DFT results

- AlIn3O8Zn2 [R-3m, rhombohedral], Cd incorporated on the In sublattice, 1 of 6 replaced: PBEsol substitution energy E_sub 2.82 eV
- Ag4GaSn3Sr2 [C222, orthorhombic], La incorporated on the Sr sublattice, 1 of 6 replaced: PBEsol substitution energy E_sub -0.49 eV
- A15 IrMo3, Li incorporated on the Ir sublattice, 1 of 8 replaced: SOGGA (remark: doubtful) substitution energy E_sub 1.63 eV
- BaCoSi2 [Pmmn, orthorhombic], Ca incorporated on the Ba sublattice, 1 of 8 replaced: r2SCAN substitution energy E_sub 0.22 eV
- Ag2In2SSe3 [C2, monoclinic], O incorporated on the S sublattice, 1 of 4 replaced: PBEsol substitution energy E_sub -0.52 eV
- tetragonal AlPt3 [P4/mbm, tetragonal], Na incorporated on the Al sublattice, 1 of 8 replaced: PET-OMat-S (machine-learned potential) substitution energy E_sub 2.67 eV
- A15 Mo3Pt [Pm-3n, cubic], Ag incorporated on the Pt sublattice, 1 of 8 replaced: PBEsol substitution energy E_sub 1.88 eV
- Al2Sn4Sr3 [C2/m, monoclinic], In incorporated on the Al sublattice, 1 of 6 replaced: MS2 (remark: doubtful: it includes the strain energy of another functional's geometry) substitution energy E_sub -0.05 eV
- BaSSe2 [P-42_1m, tetragonal], K incorporated on the Ba sublattice, 1 of 8 replaced: HSE06 (remark: doubtful: it includes the strain energy of another functional's geometry) substitution energy E_sub 3.36 eV
- fluorite-type PtSn2, Nb incorporated on the Sn sublattice, 1 of 16 replaced: HSE06 (remark: doubtful) substitution energy E_sub 0.24 eV
- tetragonal LaO4V [I4_1/amd, tetragonal], Fe incorporated on the vanadium sublattice, 1 of 6 replaced: r2SCAN+rVV10 substitution energy E_sub 6.08 eV
- BaCuP3Si2 [P2_1/m, monoclinic], Al incorporated on the Si sublattice, 1 of 8 replaced: r2SCAN+rVV10 substitution energy E_sub 0.10 eV
- 4Hb-S2Ta, Nb incorporated on the Ta sublattice (site 1 of 2), 1 of 12 replaced: rVV10 substitution energy E_sub -0.03 eV
- TaWS3Se [P1], P substituting for Se (next to 2 Ta and 1 W), 1 in 4: rVV10 substitution energy E_sub 1.35 eV
- Nb4S2Se2Ta [C2/m, monoclinic], Br incorporated on the S sublattice, 1 of 6 replaced: WC (remark: doubtful: it includes the strain energy of another functional's geometry) substitution energy E_sub 2.03 eV
- BaPt3 [C2/m, monoclinic], Hf incorporated on the Ba sublattice (20-fold site), 1 of 9 replaced: PBEsol substitution energy E_sub 1.06 eV
- CsCl-type AlNi, Cd incorporated on the Ni sublattice, 1 of 16 replaced: LDA (remark: doubtful: it includes the strain energy of another functional's geometry) substitution energy E_sub 2.69 eV
- N3Ti4 [Cmmm, orthorhombic], Mo incorporated on the Ti sublattice (5-fold site), 1 of 16 replaced: r2SCAN substitution energy E_sub 2.63 eV
- AsS2Sb2 [C2/m, monoclinic], Al incorporated on the Sb sublattice (3-fold site), 1 of 12 replaced: PET-MAD-S 1.6+D3(BJ) (machine-learned potential) substitution energy E_sub -0.31 eV
- MoTe8TiW2 [Pmm2, orthorhombic], In incorporated on the Ti sublattice, 1 of 4 replaced: rVV10 substitution energy E_sub 2.77 eV
- Ca3LaPt8 [Cm, monoclinic], Y incorporated on the Ca sublattice (next to 4 Ca and 12 Pt), 1 of 9 replaced: HSE06 (remark: doubtful: it includes the strain energy of another functional's geometry) substitution energy E_sub -0.79 eV
- CuNbPtRh [I-4m2, tetragonal], Pd incorporated on the Rh sublattice, 1 of 8 replaced: MACE-MPA-0 (machine-learned potential) substitution energy E_sub 0.24 eV
- Ag2Cl6PbSn [R3, rhombohedral], Te incorporated on the Cl sublattice (site 1 of 2), 1 of 24 replaced: PBEsol (remark: doubtful) substitution energy E_sub 2.04 eV
- ThRhSb [F-43m], P substituting for Sb, 1 in 8: PET-OMat-S (machine-learned potential) substitution energy E_sub 0.41 eV
- ScTeZr [P4/nmm, tetragonal], In incorporated on the Sc sublattice, 1 of 8 replaced: HSE06 substitution energy E_sub 2.60 eV
- NbV2Ga2 [P4/mbm], Ti substituting for V, 1 in 12: PET-OMat-S (machine-learned potential) substitution energy E_sub -0.55 eV
- Ruddlesden-Popper Ba2O4Sn [I4/mmm, tetragonal], Si incorporated on the Sn sublattice, 1 of 5 replaced: r2SCAN substitution energy E_sub -1.92 eV
- Al5Ir4Ta [P4/mmm, tetragonal], Ga incorporated on the Al sublattice (site 2 of 3), 1 of 20 replaced: r2SCAN substitution energy E_sub 0.69 eV
- Cd2Mg2S5Zn [Imm2, orthorhombic], As incorporated on the S sublattice (site 5 of 5), 1 of 15 replaced: r2SCAN substitution energy E_sub 3.08 eV
- HfNTi [P3m1, trigonal], S incorporated on the N sublattice, 1 of 9 replaced: MACE-MPA-0 (machine-learned potential) substitution energy E_sub 1.79 eV
- Hf2SSe7Ta2 [P3m1, trigonal], Sc incorporated on the Ta sublattice (next to 3 S and 3 Se), 1 of 6 replaced: rVV10 substitution energy E_sub -2.52 eV
- 2H-NbS2 [P6_3/mmc, hexagonal], In incorporated on the Nb sublattice, 1 of 8 replaced: r2SCAN+D3(BJ) substitution energy E_sub 3.75 eV